DFT results

Task: estimate the transition-state theory on ωB97M-V//r2SCAN+rVV10 result for the reaction BuSH → SBu* + H* (by S-H scission, opening one of the surface's Si-Si bonds; BuSH = butanethiol) on (NH2 + H)/Si(100)-(2×1) (1 NH2 and 1 H per dimer, all NH2 on the same side of the row) (1.18 nm² surface unit cell, gas-phase pressure of 10 Pa) (remark: r2SCAN+rVV10 missed its lab check on sticking probabilities; with estimated vibrations).
Answer: log10 of net reaction events per site per second at 150 °C, disregarding competing reactions -18.1, log10 of net reaction events per site per second at 250 °C, disregarding competing reactions -15.1, log10 of net reaction events per site per second at 350 °C, disregarding competing reactions -13.0 and log10 of net reaction events per site per second at 450 °C, disregarding competing reactions -11.5

Task: estimate the LAK on r2SCAN geometries result for a Ga atom (bonded to 4 O; 1.91 Å from the defect) at an O vacancy (charge +2; the missing O was bonded to 3 Ga; nearest metals Ga at 1.9 Å, Ga at 1.9 Å, Ga at 2.4 Å, Zn at 2.7 Å and Zn at 3.1 Å) in amorphous indium gallium zinc oxide with an atomic ratio of In:Ga:Zn = 1:3:2 (remark: such values missed their lab check; a learned potential made the glass).
Answer: C_Q(⁷¹Ga) -26.3 MHz

Q: What does rev-vdW-DF2 give for an adsorbed Cu monomer on clean HfO2(-111) (monoclinic phase) (remark: the same calculation in r2SCAN+rVV10 missed its lab check on barriers)?
A: The minimum activation energy for surface diffusion by hopping is 0.565 eV.

Q: What does RPBE give for N interstitial at the asymmetric Σ75 (3 -4 0)/(2 -11 10) grain boundary in bcc Mo (52.2°) (position 2 in the MLIP stability order of 147 sites (most stable = 1), coverage of 0.67 solute atoms per nm²) (remark: not checked against measurements)?
A: The segregation energy vs. lowest-energy bulk site in Mo (E_seg < 0: bound) is -1.88 eV.

Q: What does r2SCAN-D4//ωB97X-D3(BJ) give for the ligand-exchange pathway from TiF4 + BH3 to TiHF3 + BH2F in the gas phase (remark: not checked against measurements)?
A: The ΔHr(T = 298 K) is 59.6 kJ/mol.

Task: estimate the ωB97M-V//r2SCAN+rVV10 result for the reaction Si-H* + SiMe3(NMe2) → Si-SiMe3* + HNMe2 (SiMe3(NMe2) = (dimethylamino)trimethylsilane) on H-terminated Si0.5Ge0.5(100)-(2×1) (one H per dimer atom) (slab cell with a surface area of 1.22 nm²) (remark: not checked against measurements; one random arrangement of the alloy).
Answer: reaction energy to the adsorbed products, relative to the separated reactants -0.25 eV, energy of the separated products relative to the separated reactants 0.10 eV and product desorption energy 0.35 eV

Q: What does scalar-relativistic PBE0 give for an isolated pair of neutral Pd and Os atoms (lowest electronic state found, relative to the separate atoms) (remark: not checked against measurements)?
A: The potential energy of interaction with the atoms 0.4 Å apart is 7841.7 eV, the potential energy of interaction with the atoms 0.45 Å apart is 5422.9 eV, the potential energy of interaction with the atoms 0.5 Å apart is 3844.1 eV, the potential energy of interaction with the atoms 0.6 Å apart is 2083.6 eV, the potential energy of interaction with the atoms 0.7 Å apart is 1192.8 eV and the potential energy of interaction with the atoms 0.8 Å apart is 693.0 eV.

Q: What does r2SCAN give for an In atom (bonded to 6 O; 3.35 Å from the defect) at an O vacancy holding one H (charge +1; as H on metal; the missing O was bonded to 4 In; nearest metals In at 2.2 Å, In at 2.3 Å, In at 2.5 Å, In at 2.7 Å and Zn at 2.9 Å) in amorphous indium zinc oxide with an atomic In:Zn ratio of 5:1 (remark: such values missed their lab check, which had only other elements; a learned potential made the glass)?
A: The ¹¹⁵In NMR quadrupolar coupling parameter C_Q is 175 MHz and the ηQ is 0.85.

Task: estimate the HSE06 ΔSCF on r2SCAN+rVV10 geometries result for an O atom (in C6H19HfInN3O2; bonded to Hf and In; accepting an H bond from O) of the adsorbed product of the step In-O-H* + Hf(NMe2)4 → In-O-Hf(NMe2)3* + HNMe2 (earlier: InMe3 binds at O-H and loses Me as CH4, then H2O replaces the grafted group's Me with OH, releasing CH4 (twice)) on hydroxylated α-cristobalite SiO2(101) (single silanols, 4.9 OH/nm²) (coverage 0.61 × 10¹⁴ cm⁻²) (remark: not checked against measurements; the product may have lower forms).
Answer: O 1s binding energy shift relative to O bonded to 2 H in gas-phase H2O -3.86 eV

Q: What does RPBE on r2SCAN geometries give for Ge substituting for W in amorphous W2N (sample mean, one value per site) (remark: not checked against measurements; a learned potential made the glass; some hops end in hardly any well; only 1 site gave a value; sites were chosen for an easy hop of the host's atom)?
A: The migration energy for exchange with a neighbouring W vacancy is 2.36 eV and the activation energy of the vacancy hop relative to that of W itself (difference in barriers minus vacancy binding) is -0.69 eV.

Task: estimate the ωB97M-V//PBE0-D3(BJ) result for the gas-phase reaction SeH(vinyl) → SeH2 + C2H2 (remark: not checked against measurements).
Answer: enthalpy of activation at 298 K (one step) 338.1 kJ/mol, Gibbs free energy of activation at 298 K and 1 bar (one step) 332 kJ/mol, Gibbs free energy of activation at 500 K and 1 bar (one step) 327 kJ/mol and Gibbs free energy of activation at 700 K and 1 bar (one step) 322 kJ/mol

Task: estimate the scalar-relativistic Hartree-Fock result for an isolated pair of neutral Lu and Bi atoms (lowest electronic state found, classical scattering by the repulsive part of the potential, by centre-of-mass energy) (remark: not checked against measurements).
Answer: MTCS at 100 eV 6.14 Å², MTCS at 300 eV 3.92 Å², MTCS at 1000 eV 2.27 Å² and MTCS at 3000 eV 1.32 Å²